Formula & System & Method & Remark & Core-level N 1s binding-energy shift (relative to N bonded to 2 H and C in gaseous tBuNH2) [eV] \\
\hline
non-crystalline HfO₂ carrying 6.7 OH per nm² of surface & N atom (bonded to 2 H and C, and to Hf of the surface) of intact adsorbed tBuNH2, surface coverage 0.84 nm⁻² & HSE06 ΔSCF on r²SCAN+rVV10 geometries & not checked against measurements; one small patch, and a learned potential made the glass & -0.28 \\